When the titanium cobalt sulfide Ti2CoS3 (space group P6322, No. 182) is calculated with PBEsol (remark: not the ground state; doubtful: the cell and its end members may not have kept one structure), the formation energy referenced to the P63/mmc phases of TiS and CoS is 107.8 meV per atom.
We ran PBEsol+SOC on the titanium cobalt sulfide TiCo5S6 (space group P-31m, No. 162) (remark: doubtful: it includes the strain energy of another functional's geometry) and found that its formation energy referenced to the P63/mmc phases of TiS and CoS is 25.27 meV per atom.